[PET-OMat-S (machine-learned potential)] triclinic Al2Ga5As5Sb2 in P1, No. 1, Hg dopant on a Ga site (HgGa) (site 1 of 5), 1 in 10: substitution energy E_sub = 1.11 eV
[OFR2] monoclinic Mg7YC8N16 in C2/m, No. 12, close pair (remark: doubtful: it includes the strain energy of another functional's geometry): defect pairing energy (negative when pairing is favourable) = -0.370 eV